the gas-phase ion-pair formation e⁻ + GeF(dmamp) → GeF⁻ + dmamp⁺ (rearranged) + e⁻ (dmamp: 1-dimethylamino-2-methyl-2-propoxo) was studied in PBE0-D3(BJ)//ωB97X-D3(BJ) (remark: not checked against measurements), where its thermochemical threshold energy at 0 K equals 8.32 eV.
Within PBE0-D3(BJ)//ωB97X-D3(BJ), the gas-phase dissociative ionization e⁻ + NHiPr → (CH3)2CNH + H⁺ + 2 e⁻ (parent molecule: isopropylaminyl radical) (remark: not checked against measurements) is found to have a thermochemical threshold energy at 0 K of 14.68 eV.